First-principles data

Q: What does DFT-PBE give for rhombohedral CdCl₆Pt (#148) (remark: doubtful)?
A: The hole eff. mass (directional harmonic avg.) is 1.916 m0.

Q: What does DFT-PBE give for monoclinic LaO₆Sc₂Y (#6) (remark: doubtful)?
A: The hole eff. mass (directional harmonic avg.) is 2.353 m0.

Task: estimate the WC result for trigonal AlN₃ScY (#156) (remark: doubtful: the gap is so narrow that the bands may be inverted).
Answer: hole eff. mass (directional harmonic avg.) 0.424 m0

Task: estimate the GFN1-xTB (tight binding) result for 24R-SiC (R3m) (+1.5% biaxial strain in the (0001) plane).
Answer: hole eff. mass (directional harmonic avg.) 0.764 m0
In the lab, unstrained SiC (6H, P63mc) shows a hole mass of 1 m_e.

Q: What does GLLB-SC give for trigonal AlBN₂ (#156) (under biaxial strain of -2% in the (0001) plane)?
A: The hole eff. mass (directional harmonic avg.) is 0.777 m0.

Q: What does DFT-r2SCAN give for BaPbHf2O6 (Cm) (remark: doubtful)?
A: The hole eff. mass (directional harmonic avg.) is 1.621 m0.

Q: What does DFT-PBE give for rhombohedral AlIn₂O₆Sc (#146) (under uniaxial strain of +2% in the [0001] direction, other dimensions fixed) (remark: doubtful)?
A: The hole eff. mass (directional harmonic avg.) is 2.088 m0.

Q: What does DFT-r2SCAN give for vacancy-ordered double perovskite Cl₆Cs₂Sn (remark: doubtful)?
A: The hole eff. mass (directional harmonic avg.) is 1.922 m0.